First-principles data

According to DFT-r2SCAN, SrZn3Al4 [P4/mmm] has an E_f of -0.21 eV/atom.